Simulation summary

AgZn4 (space group Immm), (001) surface, 20.4 Å film by OFR2 -> computed VBM–CBM gap 0.0 eV